DFT results

silver impurity at the CSL Σ5 (210)[001] symmetric tilt boundary in fcc rhodium, Γ = 1/0.81 atoms/nm² | DFT (PBEsol) (remark: only its sign in r2SCAN was checked against measurements) | solute-induced change in the work of separation per solute atom in the Rice-Wang model, lowest-energy site on either fracture surface (negative = embrittling): -0.94 eV
β-Si3N4(0001) with 6.0 NH2 and 6.0 NH per nm², band of the N-C stretch of CH3 bonded to N (mixed with the skeletal bend at N bonded to two C and Hf; the highest in wavenumber of 3 such; one mode per cell) at the reacting site after the step N-H* + Hf(NEtMe)4 → N-Hf(NEtMe)3* + HNEtMe, 1.5 nm² cell | rev-vdW-DF2 (remark: such values missed their lab check in r2SCAN+rVV10; the product may have lower forms) | harmonic frequency: 1104 1/cm
a-In–Ga–Zn–O with cation ratio In:Ga:Zn = 1:2:1, O atom (bonded to 1 Ga and 3 Zn at 1.92 to 2.05 Å), quenched structure 1, no defects | r2SCAN meta-GGA (remark: such values missed their lab check; a learned potential made the glass) | ¹⁷O QCC (C_Q): 1.37 MHz | electric field gradient asymmetry parameter: 0.22
bare tungsten(110), reaction CHO2* → H* + CO2 at a full inhibitor layer of HCOOH (bound by HCOOH → CHO2* + ½ H2; 7.4 per nm²), supercell area of 1.48 nm² | rev-vdW-DF2//r²SCAN+rVV10 (remark: r2SCAN+rVV10 missed its lab check on layers' densities and losses; a higher saddle may lie on the way) | energy barrier to reaction: 1.52 eV
gas-phase reaction Co(MeCp)(C4H6) → Co(C4H6) + MeCp, C4H6: butadiene | ωB97M-V//PBE0-D3(BJ) (remark: not checked against measurements; unsure, as CCSD(T) disagrees; a ground state's spin is unsure) | bond dissociation enthalpy at 298 K: 376.5 kJ mol⁻¹ | reaction free energy at 298 K and 1 bar: 309 kJ mol⁻¹ | reaction free energy at 500 K and 1 bar: 263 kJ mol⁻¹ | reaction free energy at 700 K and 1 bar: 217 kJ mol⁻¹
wurtzite ZnO with Ca on 8.33% of the cation sites, (0001) film at +1% biaxial strain, one quasi-random Zn44Ca4O48 cell | r²SCAN+rVV10 (remark: not checked against measurements) | piezoelectrically stiffened longitudinal sound velocity along the c axis: 6.06 km/s
amorphous Ta2O5 film surface with an areal OH density of 4.7/nm², reaction O-H* + RuCpEt(CO)2 → O-RuEt(CO)2* + CpH (RuCpEt(CO)2 = dicarbonyl(cyclopentadienyl)(ethyl)ruthenium), supercell area of 1.27 nm² | rev-vdW-DF2//r²SCAN+rVV10 (remark: r2SCAN+rVV10 missed its lab check on barriers; one patch of a glass that a learned potential made; the slab has a lower form) | activation barrier relative to the adsorbed state: 1.40 eV | transition-state energy relative to the separated reactants: 0.41 eV
abstraction reaction CrO2Cl2 + H → CrO2Cl + HCl in the gas phase | transition-state theory with Eckart tunneling on ωB97M-V//ωB97X-D3(BJ) (remark: not checked against measurements) | log₁₀ reaction probability per collision (100 °C, high-pressure limit): -4.3 | log₁₀ reaction probability per collision (200 °C, high-pressure limit): -3.8 | log₁₀ reaction probability per collision (300 °C, high-pressure limit): -3.4 | log₁₀ reaction probability per collision (400 °C, high-pressure limit): -3.2
hydroxylated α-Al2O3(0001) with a bridging OH density of 15.3 nm⁻², band of the bend of OH bonded to two Al (the 3rd highest in wavenumber of 3 such; 2 modes per cell) at the reacting site before the step O-H* + O-HfCl3* → (O)2HfCl2* + HCl (earlier: HfCl4 binds at O-H and loses Cl as HCl), simulation cell of 1.4 nm² | rev-vdW-DF2 (remark: not checked against measurements; less sure, as it couples to atoms that were held) | surface-normal component of the infrared intensity per cell: 1.2 km/mol
He + Al system (two neutral atoms in free space), lowest-energy electronic solution found | scalar-relativistic r²SCAN | E(HOMO) at a distance of 0.05 Å: -6.71 eV | E(HOMO) at a distance of 0.07 Å: -6.61 eV | E(HOMO) at a distance of 0.1 Å: -6.42 eV | E(HOMO) at a distance of 0.125 Å: -6.27 eV | E(HOMO) at a distance of 0.15 Å: -6.17 eV | E(HOMO) at a distance of 0.2 Å: -6.07 eV
silicon-I, copper in an interstitial position, charge state +1 | r2SCAN meta-GGA | d(Cu–Si) for the 4 closest Si atoms: 2.42 angstrom | Cu–Si distance (5th to 10th nearest Si atoms): 2.74 angstrom
amorphous In-Ga-Zn oxide (In:Ga:Zn = 1:1:4), O atom (neighbours Zn at 2.01 Å (which has 4 O), Zn at 2.03 Å (4 O), In at 2.14 Å (5 O), In at 2.22 Å (5 O)), defect-free, quenched sample 1, 1 eV broadening, energy scale calibrated to ZnO's measured peak | LAK with a full core hole on r²SCAN geometries (remark: not checked against measurements; a learned potential made the glass) | oxygen K-shell absorption cross-section σ at the spectrum's only peak: 1.20 Mb
heavily As-doped Si3Ge (P-4m2) with 2.08% substitution on the Si sublattice (7.5×10²⁰ cm⁻³), ordered alloy, periodic array of neutral dopants, site beside 2 Si and 2 Ge, at the undoped r2SCAN lattice, site symmetry mm2, no spin-orbit coupling | HSE06 on r²SCAN geometries (remark: this method missed its lab check; another form is close in energy, and other methods may prefer it) | calculated electron-induced band gap change in the pristine host (jellium model, equal carrier density): -0.038 eV
C2/m CuAl(010) / 4 atomic planes of hcp Ru(0001) / C2/m CuAl(010) junction, layers named in order from the bottom, domain matching 1:11:1 in surface cells, strain within 3.5%, close-packed rows offset in azimuth by 5° then 5° relative to the preceding layer | r2SCAN meta-GGA (remark: this method missed its lab check; an idealized interface) | interfacial work of adhesion between Ru and the overlying CuAl: 4.01 J m⁻²
low-density amorphous structure of InGaZnO4 at 5.24 grams per cubic centimetre, In atom (neighbours O at 1.99, 2.03, 2.07 and 2.11 Å; nearest metal Zn at 3.27 Å; 4.49 Å from the defect) at an O vacancy (charge +1; the missing O was bonded to 2 In, 1 Ga and 1 Zn; nearest metals Ga at 1.8 Å, Zn at 2.3 Å, In at 2.4 Å, In at 3.1 Å and Ga at 3.7 Å) | HSE06 on r²SCAN geometries (remark: not checked against measurements; a learned potential made the glass; this method's Ga and In couplings were 30 to 70% too small in two measured radicals; the isotropic part lacks core polarization; this form is never the stable one in HSE06) | ¹¹⁵In isotropic hyperfine coupling constant: 97.0 MHz | principal hyperfine parameter Aii of ¹¹⁵In (smallest in magnitude): 95.0 MHz | ¹¹⁵In hyperfine coupling tensor principal component (intermediate in magnitude): 96.0 MHz | principal hyperfine parameter Aii of ¹¹⁵In (largest in magnitude): 100 MHz
cubic indium arsenide [#216], indium-site aluminum, neutral defects at 1e20 cm⁻³ | HSE06 (partly with r²SCAN force constants) + T-matrix and Boltzmann transport (remark: the same calculation in r2SCAN missed its lab check) | lattice thermal conductivity at 300 K with a boundary scattering length of 20 nm: 3.05 W/(m K) | lattice thermal conductivity at 300 K with a boundary scattering length of 100 nm: 6.56 W/(m K) | lattice thermal conductivity at 300 K with a boundary scattering length of 1000 nm: 13.6 W/(m K)
titanium at the Σ17 (410)[001] symmetric tilt boundary in face-centered cubic copper, Γ = 1/0.79 atoms/nm² | RPBE (remark: only its sign in r2SCAN was checked against measurements) | effect of solute on work of separation, per solute atom, Rice-Wang (positive = cohesion-enhancing, negative = embrittling), without solute rearrangement to other surface sites: 1.04 eV
vacant O site near the junction of GeO2 with the (001) surface of Ge, a-GeO2 side, 4.9 Å from interface 2, site with 2 Ge nearest neighbors | r2SCAN meta-GGA (remark: one site in one model; a metastable level in HSE06; the same calculation in HSE06 missed its lab check) | Fermi energy relative to the Ge VBM at which charge states -1 and -2 are equally stable: 0.08 eV
the reaction Ru(cymene)(chd)* + O* → Ru(cymene)* + cyclo[CH(O)CH2CH2CHCHCH]* on Ru(10-15), chd: 1,3-cyclohexadiene, cymene: p-cymene | optB88-vdW//rev-vdW-DF2 (remark: this method puts whole depositions too far uphill) | ΔrE for separately adsorbed species: 0.48 eV
aqueous-phase deprotonation [Zn(C2H7NO)(H2O)4]²⁺ → [Zn(C2H7NO)(OH)(H2O)]⁺ + H⁺ + 2 H2O, ligand, in any protonation state: ethanolamine | DLPNO-CCSD(T)/CBS//B3LYP-D4 plus ωB97M-V/SMD solvation with no outer waters and a literature proton hydration energy (remark: the same calculation in ωB97M-V/SMD missed its lab check; the method's mean absolute error on like measurements is 4.4 log units) | acid dissociation constant (pKa) at 25 °C: 6.4
a free-standing (100) film of 6 cation layers cut from polar orthorhombic (Pca21) Hf0.5Zr0.5O2, polar axis c, Hf and Zr in alternate planes, with 2 × (O added as a peroxide) on each face per 26 Å² cell | HSE06 on r²SCAN+rVV10 geometries (remark: this method missed its lab check; the k-mesh can miss a band edge) | IP (bulk VBM, P⁺ surface): 9.84 eV | bulk-based ionization potential (IP) of the negative polar face: 10.00 eV
lanthanum disilicide [#141], lanthanum interstitial, most favourable hollow-site position identified, excluding dumbbell configurations | r2SCAN meta-GGA | defect relaxation volume (96-site supercell): 39.4 Å³ | QTAIM charge of the La interstitial atom: 0.82 e
the gas-phase dissociation SiH2(NCMe) → SiH2 + MeCN, NCMe: acetonitrile | r²SCAN-D4//ωB97X-D3(BJ) (remark: not checked against measurements) | bond dissociation energy (BDE) at 0 K: 1.15 eV
gas-phase dissociative ionization e⁻ + RhMe2 → RhMe + CH3⁺ + 2 e⁻ | ωB97M-V//ωB97X-D3(BJ) (remark: not checked against measurements; a ground state's spin is unsure) | 0 K thermochemical threshold energy: 12.06 eV